Relaxed structures from a DFT study of HF adsorbed on Al/Rh-terminated RhAl(110) precovered with 9.9 F per nm²

They can include metastable forms and reference structures, such as a clean host or a free molecule. Learned potentials proposed many of the starting structures, and made any amorphous part.

A slab (Al32F11HRh32), relaxed in rev-vdW-DF2 with the first 32 atoms held:
76
Lattice="10.3569 0 0 -3.4523 9.7646 0 0 0 22.5" pbc="T T F"
Rh 0.863 1.221 6
Al 3.452 1.221 6
Rh 6.042 1.221 6
Al 8.631 1.221 6
Al 0 3.662 6
Rh 2.589 3.662 6
Al 5.178 3.662 6
Rh 7.768 3.662 6
Rh -0.863 6.103 6
Al 1.726 6.103 6
Rh 4.315 6.103 6
Al 6.905 6.103 6
Al -1.726 8.544 6
Rh 0.863 8.544 6
Al 3.452 8.544 6
Rh 6.042 8.544 6
Al 0 0 8.114
Rh 2.589 0 8.114
Al 5.178 0 8.114
Rh 7.768 0 8.114
Rh -0.863 2.441 8.114
Al 1.726 2.441 8.114
Rh 4.315 2.441 8.114
Al 6.905 2.441 8.114
Al -1.726 4.882 8.114
Rh 0.863 4.882 8.114
Al 3.452 4.882 8.114
Rh 6.042 4.882 8.114
Rh -2.589 7.324 8.114
Al 0 7.324 8.114
Rh 2.589 7.324 8.114
Al 5.179 7.324 8.114
Rh 0.867 1.229 10.212
Rh 6.061 1.193 10.218
Al 8.654 1.199 10.213
Al 3.455 1.251 10.174
Al -0.014 3.66 10.214
Rh 2.564 3.673 10.215
Al 5.17 3.666 10.208
Rh 7.759 3.664 10.163
Rh -0.885 6.131 10.18
Al 1.72 6.1 10.175
Rh 4.302 6.09 10.2
Al 6.883 6.116 10.19
Rh 6.042 8.544 10.15
Rh 0.858 8.562 10.193
Al 3.496 8.531 10.273
Al -1.757 8.561 10.271
Rh 4.233 2.508 12.123
Rh 9.387 2.505 12.15
Rh 6.102 4.867 12.117
Rh 0.719 4.997 12.138
Rh 2.583 0.089 12.157
Rh 7.763 0.089 12.229
Rh 7.762 7.233 12.184
Rh 2.54 7.288 12.163
Al 6.885 2.468 12.453
Al -0.081 7.359 12.522
Al 1.837 9.701 12.46
Al 1.673 2.483 12.622
Al 3.408 4.877 12.63
Al 8.624 4.852 12.684
F 6.132 7.21 13.723
Al -2.744 9.741 13.724
F 2.14 3.955 13.762
F 5.89 9.745 13.831
F 4.289 0.036 13.876
F 5.972 2.277 13.912
Al 4.396 7.301 13.859
F 0.873 1.744 14.177
F 4.224 5.489 14.18
F 8.361 4.922 14.355
F -0.3 7.431 14.429
H -1.056 8.059 14.8
F -2.062 8.875 15.081
F 3.9 8.073 15.244

A slab (Al32F11HRh32), relaxed in rev-vdW-DF2 with the first 32 atoms held:
76
Lattice="10.3569 0 0 -3.4523 9.7646 0 0 0 22.5" pbc="T T F"
Rh 0.863 1.221 6
Al 3.452 1.221 6
Rh 6.042 1.221 6
Al 8.631 1.221 6
Al 0 3.662 6
Rh 2.589 3.662 6
Al 5.178 3.662 6
Rh 7.768 3.662 6
Rh -0.863 6.103 6
Al 1.726 6.103 6
Rh 4.315 6.103 6
Al 6.905 6.103 6
Al -1.726 8.544 6
Rh 0.863 8.544 6
Al 3.452 8.544 6
Rh 6.042 8.544 6
Al 0 0 8.114
Rh 2.589 0 8.114
Al 5.178 0 8.114
Rh 7.768 0 8.114
Rh -0.863 2.441 8.114
Al 1.726 2.441 8.114
Rh 4.315 2.441 8.114
Al 6.905 2.441 8.114
Al -1.726 4.882 8.114
Rh 0.863 4.882 8.114
Al 3.452 4.882 8.114
Rh 6.042 4.882 8.114
Rh -2.589 7.324 8.114
Al 0 7.324 8.114
Rh 2.589 7.324 8.114
Al 5.179 7.324 8.114
Rh 0.866 1.23 10.184
Al 3.449 1.233 10.175
Rh 6.044 1.219 10.182
Al 8.641 1.208 10.185
Al -0.005 3.667 10.195
Rh 2.575 3.686 10.225
Al 5.171 3.666 10.19
Rh 7.764 3.669 10.223
Rh -0.886 6.122 10.193
Al 1.714 6.112 10.227
Rh 4.291 6.12 10.218
Al 6.904 6.098 10.211
Rh 0.858 8.54 10.194
Rh 6.026 8.529 10.187
Al 3.45 8.557 10.242
Al -1.768 8.558 10.252
Rh 2.571 0.049 12.144
Rh -0.813 2.4 12.098
Rh 4.249 2.466 12.096
Rh 6.014 4.858 12.117
Rh 7.708 0.164 12.156
Rh 0.658 4.965 12.157
Rh 2.497 7.369 12.19
Rh 7.668 7.37 12.206
Al 5.219 0.016 12.506
Al 5.208 7.425 12.454
Al 3.267 4.836 12.594
Al -0.031 7.351 12.596
Al 1.685 2.39 12.678
Al 6.882 2.484 12.734
Al 8.557 4.856 12.717
Al -2.856 9.541 13.717
F 8.138 3.358 13.834
F 2.075 3.864 13.784
F 4.46 4.961 13.85
F 4.229 0.021 13.935
F 4.207 7.495 13.871
F 5.735 2.205 14.005
F 8.124 5.942 14.02
F 5.802 9.713 13.976
F 0.97 1.534 14.194
F -0.213 7.465 14.475
H -1.047 8.028 14.829
F -2.083 8.752 15.095

A slab (Al32F11HRh32), relaxed in rev-vdW-DF2 with the first 32 atoms held:
76
Lattice="10.3569 0 0 -3.4523 9.7646 0 0 0 22.5" pbc="T T F"
Rh 0.863 1.221 6
Al 3.452 1.221 6
Rh 6.042 1.221 6
Al 8.631 1.221 6
Al 0 3.662 6
Rh 2.589 3.662 6
Al 5.178 3.662 6
Rh 7.768 3.662 6
Rh -0.863 6.103 6
Al 1.726 6.103 6
Rh 4.315 6.103 6
Al 6.905 6.103 6
Al -1.726 8.544 6
Rh 0.863 8.544 6
Al 3.452 8.544 6
Rh 6.042 8.544 6
Al 0 0 8.114
Rh 2.589 0 8.114
Al 5.178 0 8.114
Rh 7.768 0 8.114
Rh -0.863 2.441 8.114
Al 1.726 2.441 8.114
Rh 4.315 2.441 8.114
Al 6.905 2.441 8.114
Al -1.726 4.882 8.114
Rh 0.863 4.882 8.114
Al 3.452 4.882 8.114
Rh 6.042 4.882 8.114
Rh -2.589 7.324 8.114
Al 0 7.324 8.114
Rh 2.589 7.324 8.114
Al 5.179 7.324 8.114
Rh 0.887 1.243 10.186
Al 3.453 1.218 10.186
Rh 6.06 1.206 10.219
Al 8.669 1.198 10.184
Rh 7.802 3.64 10.23
Al -0.004 3.662 10.231
Rh 2.567 3.68 10.229
Al 5.18 3.662 10.154
Rh -0.888 6.111 10.194
Al 1.716 6.106 10.213
Rh 4.283 6.116 10.204
Al 6.894 6.094 10.169
Al 3.457 8.549 10.217
Rh 6.063 8.527 10.174
Rh 0.848 8.551 10.194
Al -1.737 8.58 10.267
Rh 4.282 2.511 12.078
Rh 6.027 4.858 12.069
Rh 4.391 9.759 12.113
Rh 2.751 0 12.187
Rh -0.806 2.348 12.166
Rh 0.694 4.993 12.18
Rh 2.588 7.325 12.158
Rh 7.666 7.346 12.162
Al 6.892 2.431 12.524
Al 1.736 2.57 12.584
Al 3.396 4.922 12.599
Al -0.064 7.369 12.58
Al 5.257 0.075 12.693
Al 8.591 4.79 12.699
Al 5.113 7.247 12.753
F 1.833 1.324 13.83
F 5.91 1.528 13.817
F 7.888 3.331 13.805
F 2.329 3.975 13.823
F 4.401 5.781 13.901
Al 7.056 9.029 13.857
F 9.697 0.776 13.975
F 8.164 5.893 13.993
F 2.086 8.734 14.018
F 5.592 8.043 14.378
F -0.224 7.531 14.502
H -1.081 8.013 14.848
F -2.188 8.694 15.158

A slab (Al32F11HRh32), relaxed in rev-vdW-DF2 with the first 32 atoms held:
76
Lattice="10.3569 0 0 -3.4523 9.7646 0 0 0 22.5" pbc="T T F"
Rh 0.863 1.221 6
Al 3.452 1.221 6
Rh 6.042 1.221 6
Al 8.631 1.221 6
Al 0 3.662 6
Rh 2.589 3.662 6
Al 5.178 3.662 6
Rh 7.768 3.662 6
Rh -0.863 6.103 6
Al 1.726 6.103 6
Rh 4.315 6.103 6
Al 6.905 6.103 6
Al -1.726 8.544 6
Rh 0.863 8.544 6
Al 3.452 8.544 6
Rh 6.042 8.544 6
Al 0 0 8.114
Rh 2.589 0 8.114
Al 5.178 0 8.114
Rh 7.768 0 8.114
Rh -0.863 2.441 8.114
Al 1.726 2.441 8.114
Rh 4.315 2.441 8.114
Al 6.905 2.441 8.114
Al -1.726 4.882 8.114
Rh 0.863 4.882 8.114
Al 3.452 4.882 8.114
Rh 6.042 4.882 8.114
Rh -2.589 7.324 8.114
Al 0 7.324 8.114
Rh 2.589 7.324 8.114
Al 5.179 7.324 8.114
Rh -0.857 6.109 10.149
Rh 0.879 1.222 10.244
Al 3.455 1.225 10.248
Rh 6.029 1.201 10.176
Al 0.002 3.649 10.191
Al 5.201 3.639 10.168
Rh 7.782 3.644 10.178
Al 1.724 6.121 10.215
Rh 4.313 6.102 10.224
Al 6.902 6.09 10.197
Al 3.454 8.541 10.209
Al -1.723 8.552 10.212
Rh 0.853 8.554 10.169
Al 8.606 1.22 10.251
Rh 2.605 3.656 10.252
Rh 6.044 8.556 10.253
Rh 6.104 4.79 12.09
Rh 0.754 4.952 12.125
Rh -2.45 7.191 12.126
Rh 9.439 2.442 12.18
Rh 4.414 2.487 12.168
Rh 2.514 7.386 12.185
Rh -0.792 9.683 12.197
Rh 4.321 9.719 12.193
Al 5.103 0.035 12.443
Al 1.858 2.476 12.508
Al 3.419 5.024 12.511
Al 5.148 7.279 12.475
Al 8.629 4.833 12.566
Al 6.816 9.68 12.634
Al -0.02 7.307 12.76
F 2.979 3.811 13.749
F 4.633 5.924 13.692
F 6.184 8.098 13.729
F 6.183 0.424 13.774
F 0.74 2.627 13.837
F 1.109 0.1 13.893
F 6.069 3.014 13.87
Al 7.749 2.604 14.047
F 8.295 4.351 14.332
F 0.133 7.272 14.503
F 2.554 7.35 14.592
H 1.587 7.322 14.774
F 8.184 1.719 15.377

A slab (Al32F10Rh32), relaxed in rev-vdW-DF2 with the first 32 atoms held:
74
Lattice="10.3569 0 0 -3.4523 9.7646 0 0 0 22.5" pbc="T T F"
Rh 0.863 1.221 6
Al 3.452 1.221 6
Rh 6.042 1.221 6
Al 8.631 1.221 6
Al 0 3.662 6
Rh 2.589 3.662 6
Al 5.178 3.662 6
Rh 7.768 3.662 6
Rh -0.863 6.103 6
Al 1.726 6.103 6
Rh 4.315 6.103 6
Al 6.905 6.103 6
Al -1.726 8.544 6
Rh 0.863 8.544 6
Al 3.452 8.544 6
Rh 6.042 8.544 6
Al 0 0 8.114
Rh 2.589 0 8.114
Al 5.178 0 8.114
Rh 7.768 0 8.114
Rh -0.863 2.441 8.114
Al 1.726 2.441 8.114
Rh 4.315 2.441 8.114
Al 6.905 2.441 8.114
Al -1.726 4.882 8.114
Rh 0.863 4.882 8.114
Al 3.452 4.882 8.114
Rh 6.042 4.882 8.114
Rh -2.589 7.324 8.114
Al 0 7.324 8.114
Rh 2.589 7.324 8.114
Al 5.179 7.324 8.114
Rh 7.761 3.662 10.149
Al 3.443 1.232 10.16
Rh 6.056 1.183 10.209
Al 8.656 1.208 10.203
Rh 0.849 1.251 10.215
Al -0.02 3.675 10.232
Rh 2.559 3.678 10.231
Al 5.167 3.656 10.208
Rh -0.876 6.127 10.167
Al 1.727 6.102 10.178
Rh 4.331 6.077 10.209
Al 6.894 6.107 10.232
Al 3.494 8.531 10.236
Rh 6.051 8.533 10.162
Rh 0.867 8.559 10.212
Al -1.763 8.554 10.261
Rh 4.197 2.455 12.122
Rh 2.676 7.248 12.143
Rh 7.809 0.037 12.174
Rh 2.521 0.108 12.151
Rh 9.328 2.535 12.164
Rh 6.145 4.754 12.162
Rh 0.723 5.039 12.158
Rh -2.507 7.21 12.217
Al 6.819 2.387 12.41
Al -0.021 7.422 12.425
Al 1.802 9.692 12.486
Al 1.63 2.509 12.601
Al 3.455 4.854 12.638
Al -1.717 4.873 12.829
F 5.748 1.277 13.7
F 0.821 8.634 13.703
Al 0.693 0.018 13.834
F 2.195 3.946 13.759
Al 4.525 7.23 13.847
F 6.256 7.184 13.813
F 5.866 9.698 13.777
F 0.698 1.854 14.09
F 4.357 5.418 14.176
F 8.532 4.813 14.509
F 3.871 8.032 15.149
F -2.126 9.094 15.205
